A neutral O vacancy in orthorhombic Y2TiO5 [Pnma] (O-rich) was studied in hybrid DFT (HSE06), where its formation energy E_f equals 5.71 eV.
Within DFT (r2SCAN), the point defect V_O⁰ in IrO₆Y₂ [P321, no. 150] (μ_O at the O-rich limit) is found to have a formation energy E_f of 2.73 eV.
The point defect V_Cd⁰ in CdHg₂Mg₂Se₅ [I4̄m2, no. 119] (μ_Cd at the Cd-rich limit) was studied in r2SCAN+rVV10, where its formation energy E_f equals 3.94 eV.
Within DFT (r2SCAN), the point defect V_O⁰ in nickel chromate [Cmcm, no. 63] (μ_O at the O-rich limit) is found to have a formation energy E_f of 3.47 eV.
Within r2SCAN+U, the point defect V_O⁰ in La₄O₂₂Si₄Ti₅ [C2/m, no. 12] (μ_O at the O-rich limit) is found to have a formation energy E_f of 5.72 eV.
Within DFT (r2SCAN), a neutral Zn vacancy in TbAu6Zn6 [Immm] (Zn-rich) is found to have a formation energy E_f of 0.69 eV.
A neutral O vacancy in Ba3Ti3O8 [C2/m] (O-rich) was studied in DFT (r2SCAN), where its formation energy E_f equals 5.85 eV.
The point defect V_Mn⁰ in CaLaMnNbO₆ [Pc, no. 7] (μ_Mn at the Mn-rich limit) was studied in r2SCAN+U, where its formation energy E_f equals 3.37 eV.
Within DFT (r2SCAN), a neutral N vacancy in NaMn2N3 [Cmc21] (N-rich) is found to have a formation energy E_f of 1.22 eV.
The point defect V_Si⁰ in Ge₃Ho₄Si [Pmm2, no. 25] (μ_Si at the Si-rich limit) was studied in DFT (r2SCAN), where its formation energy E_f equals 2.38 eV.
Within DFT (r2SCAN), the point defect V_O⁰ in K₄Na₂O₁₅Si₆ [C2/c, no. 15] (μ_O at the O-rich limit) is found to have a formation energy E_f of 5.41 eV.
The point defect V_S⁰ in GeS₅Sc₆ [C2/m, no. 12] (μ_S at the S-rich limit) was studied in DFT (r2SCAN), where its formation energy E_f equals 4.38 eV.
A neutral Zn vacancy in LiNbO3-type ZnSnO3 [R3c] (Zn-rich) was studied in DFT (r2SCAN), where its formation energy E_f equals 6.44 eV.
Within DFT (r2SCAN), a neutral O vacancy in Ru3IrO8 [Immm] (O-rich) is found to have a formation energy E_f of 3.92 eV.
Within DFT (r2SCAN), a neutral U vacancy in UPt3B [P4mm] (U-rich) is found to have a formation energy E_f of 2.64 eV.
Within r2SCAN+rVV10, a neutral Zn vacancy in Zn4Te3Se [P-43m] (Zn-rich) is found to have a formation energy E_f of 2.62 eV.
Within DFT (r2SCAN), the point defect V_O⁰ in Ca₂LaO₆Ru [Pc, no. 7] (μ_O at the O-rich limit) is found to have a formation energy E_f of 4.36 eV.
The point defect V_Gd⁰ in BaGd₂Te₄ [Pnma, no. 62] (μ_Gd at the Gd-rich limit) was studied in DFT (r2SCAN), where its formation energy E_f equals 6.51 eV.
Within DFT (r2SCAN), the point defect V_Pd⁰ in Pd₃Sc₂Sn [P3̄m1, no. 164] (μ_Pd at the Pd-rich limit) is found to have a formation energy E_f of 0.95 eV.
A neutral Mg vacancy in AgMg2GaTe4 [I-42m] (Mg-rich) was studied in r2SCAN+rVV10, where its formation energy E_f equals 3.77 eV.
The point defect V_S⁰ in β-Mn-type Ag₂Pd₃S (μ_S at the S-rich limit) was studied in DFT (r2SCAN), where its formation energy E_f equals 1.57 eV.
A neutral O vacancy in La2NiTiO6 [P21/c] (O-rich) was studied in r2SCAN+U, where its formation energy E_f equals 6.00 eV.
The point defect V_O⁰ in columbite titanium dioxide (μ_O at the O-rich limit) was studied in DFT (r2SCAN), where its formation energy E_f equals 5.74 eV.
The point defect V_Cd⁰ in CdTe₃Zn₂ [Imm2, no. 44] (μ_Cd at the Cd-rich limit) was studied in r2SCAN+rVV10, where its formation energy E_f equals 2.49 eV.